Computed values

At the DFT-r2SCAN level, a neutral O vacancy in YCu3V4O12 (Im-3) shows a net magnetic moment of the vacancy supercell relative to the pristine supercell of 2 μ_B.
At the r²SCAN+rVV10 level, a neutral tungsten-site vacancy (VW) in W₃SeF₁₆ (P1̄, #2) shows a net magnetic moment of the vacancy supercell relative to the pristine supercell of 0.00 μ_B.
At the DFT-r2SCAN level, a neutral lanthanum-site vacancy (VLa) in LiLa₃Mg₂Ag₃As₆ (R3, #146) shows a net magnetic moment of the vacancy supercell relative to the pristine supercell of 0.00 μ_B.
According to r²SCAN+rVV10, a neutral sulfur-site vacancy (VS) in K₃BiS₃ (P2₁3, #198) has a net magnetic moment of the vacancy supercell relative to the pristine supercell of 0.00 μ_B.
According to DFT-r2SCAN, a neutral oxygen-site vacancy (VO) in Li₂Mg₃₀Zn₈O₃₉ (P4̄m2, #115) has a net magnetic moment of the vacancy supercell relative to the pristine supercell of 2 μ_B.
According to DFT-r2SCAN, a neutral aluminum-site vacancy (VAl) in W₃AlB₃ (Cmcm, #63) has a net magnetic moment of the vacancy supercell relative to the pristine supercell of 0.00 μ_B.
According to DFT-r2SCAN, a neutral silicon-site vacancy (VSi) in CsBeSiH₅ (P2₁/c, #14) has a net magnetic moment of the vacancy supercell relative to the pristine supercell of 0.00 μ_B.
At the DFT-r2SCAN level, a neutral Hg vacancy in Zr4AgHg3 (I4/mmm) shows a net magnetic moment of the vacancy supercell relative to the pristine supercell of 0.29 μ_B.
According to DFT-r2SCAN, a neutral oxygen-site vacancy (VO) in La₆IrO₁₂ (R3̄, #148) has a net magnetic moment of the vacancy supercell relative to the pristine supercell of 0.06 μ_B.
At the DFT-r2SCAN level, a neutral gallium-site vacancy (VGa) in GaSi₂As (Pmn2₁, #31) shows a net magnetic moment of the vacancy supercell relative to the pristine supercell of 0.00 μ_B.
At the r²SCAN+rVV10 level, a neutral S vacancy in Ca3CdZnAs2S2 (R3m) shows a net magnetic moment of the vacancy supercell relative to the pristine supercell of 0.00 μ_B.
According to DFT-r2SCAN, a neutral nitrogen-site vacancy (VN) in Ti₃GeN₂ (P6₃/mmc, #194) has a net magnetic moment of the vacancy supercell relative to the pristine supercell of 0.00 μ_B.
According to DFT-r2SCAN, a neutral selenium-site vacancy (VSe) in TlLaSe₂ (R3̄m, #166) has a net magnetic moment of the vacancy supercell relative to the pristine supercell of 0.00 μ_B.
According to DFT-r2SCAN, a neutral tin-site vacancy (VSn) in NaSn₂I₅ (Cmcm, #63) has a net magnetic moment of the vacancy supercell relative to the pristine supercell of 0.00 μ_B.
According to DFT-r2SCAN, a neutral nitrogen-site vacancy (VN) in Ta₂N₃ (P4̄m2, #115) has a net magnetic moment of the vacancy supercell relative to the pristine supercell of 0.00 μ_B.
At the DFT-r2SCAN level, a neutral oxygen-site vacancy (VO) in high quartz (SiO₂) shows a net magnetic moment of the vacancy supercell relative to the pristine supercell of 0.00 μ_B.
According to DFT-r2SCAN, a neutral titanium-site vacancy (VTi) in Ti₁₂O₂₃(O₂) (Cm, #8) has a net magnetic moment of the vacancy supercell relative to the pristine supercell of 2 μ_B.
At the DFT-r2SCAN level, a neutral S vacancy in NaLiSc2Hf4S12 (Cm) shows a net magnetic moment of the vacancy supercell relative to the pristine supercell of 0.00 μ_B.
At the r²SCAN+U level, a neutral vanadium-site vacancy (v_V) in Li₂Al₂VO₅ (P2/c, #13) shows a net magnetic moment of the vacancy supercell relative to the pristine supercell of 1 μ_B.
According to DFT-r2SCAN, a neutral titanium-site vacancy (VTi) in TiRh₂Cu (P4₂/mmc, #131) has a net magnetic moment of the vacancy supercell relative to the pristine supercell of 0.00 μ_B.
At the r²SCAN+U level, a neutral O vacancy in KNiBO3 (P213) shows a net magnetic moment of the vacancy supercell relative to the pristine supercell of 0.00 μ_B.
At the r²SCAN+rVV10 level, a neutral silver-site vacancy (VAg) in LiTl₅Ag₄S₁₀ (I4̄, #82) shows a net magnetic moment of the vacancy supercell relative to the pristine supercell of 0.00 μ_B.
At the DFT-r2SCAN level, a neutral oxygen-site vacancy (VO) in LuBiO₂ (R3̄m, #166) shows a net magnetic moment of the vacancy supercell relative to the pristine supercell of 0.00 μ_B.
At the DFT-r2SCAN level, a neutral oxygen-site vacancy (VO) in Ba₃Ni₂O₆ (I4/mmm, #139) shows a net magnetic moment of the vacancy supercell relative to the pristine supercell of 3.53 μ_B.
According to DFT-r2SCAN, a neutral indium-site vacancy (VIn) in In₂Mo₄N₃ (P6̄m2, #187) has a net magnetic moment of the vacancy supercell relative to the pristine supercell of 0.00 μ_B.
According to DFT-r2SCAN, a neutral Nb vacancy in Hf7Nb42Ge23 (Pm) has a net magnetic moment of the vacancy supercell relative to the pristine supercell of 0.00 μ_B.
According to DFT-r2SCAN, a neutral O vacancy in CsBa6Zr7O21 (P2/m) has a net magnetic moment of the vacancy supercell relative to the pristine supercell of 0.00 μ_B.
At the r²SCAN+rVV10 level, a neutral Te vacancy in Ba4Sb2Te (Cc) shows a net magnetic moment of the vacancy supercell relative to the pristine supercell of 0.00 μ_B.
According to DFT-r2SCAN, a neutral aluminum-site vacancy (VAl) in Sc₆Al₄B₉ (P3̄m1, #164) has a net magnetic moment of the vacancy supercell relative to the pristine supercell of 0.00 μ_B.
According to r²SCAN+U, a neutral O vacancy in LiCrGeO4 (P4122) has a net magnetic moment of the vacancy supercell relative to the pristine supercell of 0.00 μ_B.
According to DFT-r2SCAN, a neutral nitrogen-site vacancy (VN) in Cr₂GeN (Cmcm, #63) has a net magnetic moment of the vacancy supercell relative to the pristine supercell of 0.00 μ_B.
According to DFT-r2SCAN, a neutral calcium-site vacancy (VCa) in Ca₃Ir₃In (Cmcm, #63) has a net magnetic moment of the vacancy supercell relative to the pristine supercell of 0.00 μ_B.